DFT results

C4H6N6Se3 [C2/c] by LDA -> hole mass (harmonic mean over directions) 1.901 m_e
SrNbNO2 [Ima2], at 15 GPa by HSE06 -> lattice constant a 7.852 Å, lattice constant b 5.584 Å, lattice constant c 5.591 Å, density 6.138 g/cm³, mean distance to the nearest neighbour 2.018 Å, shortest distance from O to its first shell of neighbours 1.953 Å
HfH4 [C2/c], P = 2 GPa by r²SCAN+D3(BJ) -> calculated band gap 0.00 eV
AgZnGaS3 [Cm] by HLE17 (remark: doubtful) -> hole mass (harmonic mean over directions) 1.333 m_e
Zr3Sr4O10 [I4/mmm] by PBEsol -> hole mass (harmonic mean over directions) 1.343 m_e
Co3Si [Pm-3m] by HSE06 -> calculated band gap 0.00 eV; vs expt.: Co3Si (phase not stated): band gap 0 eV (metallic, no gap)
ordered Cd0.2Hg0.8Te [I-4] by PET-OMAD-S (machine-learned potential) -> volume 34.6 Å³ per atom
Mn3Fe2Co2 [R3m] by LDA -> density of states within about 0.2 eV of the Fermi level 1.499 states/eV per atom
TaCs2OI5 [I4mm] by MACE-MPA-0 (machine-learned potential) -> formation energy -1.44 eV per atom
NiSbO2 [C2221], antiferromagnetic order between adjacent (100) planes by LDA -> magnetic moment 0.00 μB per atom
Al4In2YNd [P4/mmm] by MACE-MPA-0 (machine-learned potential) -> bulk modulus 62 GPa
Al7N3Sb2As2 [P1] by PBEsol (remark: doubtful) -> electron effective mass 0.40 electron masses
SnInPd [R3m] by r2SCAN -> volume 21.7 Å³ per atom
red lead (Pb3O4) [P42/mbc], (100) biaxial strain, ε = -2% by r2SCAN (remark: doubtful) -> hole mass (harmonic mean over directions) 1.209 m_e
Cu3Ti2 [P4/nmm], (001) biaxial strain, ε = +2.4% by r²SCAN+D3(BJ) -> magnetic moment 0.07 μB per atom
Ir3CoGe2 [P-6m2], P = 6 GPa by PBEsol -> volume 13.3 Å³ per atom
Ni5Rh3 [Cmmm] by r2SCAN -> magnetic moment 0.87 μB per atom
Hg3SnS4 [P-43m] by LDA -> calculated band gap 0.27 eV
Co2Fe7 [P-3m1], (0001) biaxial strain, ε = +0.5% by PBEsol -> volume 11.1 Å³ per atom
Sr2ZrPdO6 [P4/mmm], P4/mmm order with 67% unlike pairs by mBEEF (remark: doubtful: it includes the strain energy of another functional's geometry) -> energy relative to the Fm-3m order 46.09 meV/atom
Al2TeS4 [C2/m] by PET-OMat-S+D3(BJ) (machine-learned potential) (remark: without LO-TO splitting) -> highest zone-center phonon 526 cm⁻¹
BeHgZn2Se4 [R3m], +1% uniaxial strain along [0001] by r2SCAN -> lattice constant a 3.976 Å, lattice constant c 40.26 Å, density 5.929 g/cm³, mean distance to the nearest neighbour 2.403 Å, shortest distance from Be to its first shell of neighbours 2.224 Å, longest distance from Be to its first shell of neighbours 2.386 Å
ScTi2VO6 [R3], R3 order with 100% unlike pairs by r2SCAN -> magnetic moment 0.40 μB per atom
HgGeTe [C2/m], P = 1 GPa by PBEsol -> longest distance from Hg to its first shell of neighbours 3.353 Å, change in volume -3.458 %